Calculated properties

Calculations on an In atom (with a share of the trapped electrons; neighbours O at 2.11, 2.18, 2.49 and 2.52 Å; nearest metal Ga at 2.72 Å; 3.25 Å from the defect) at interstitial H (charge -1; as a hydroxyl; nearest metals Ga at 2.6 Å, Zn at 2.6 Å, Zn at 2.7 Å, In at 3.0 Å and Ga at 3.2 Å) in glassy InGaZnO₄ with LAK ΔSCF on r²SCAN geometries (remark: not checked against measurements; a learned potential made the glass; it may ionize in a larger cell; metals trap two of the electrons, and in HSE06 such forms are almost never as stable as charge +1; includes a lasting rearrangement of the glass; without the cell's charged background, about 0.2 eV higher per unit of positive charge) yield a core-level In 3d binding-energy shift (relative to its element's mean in the defect-free film) of -0.75 eV.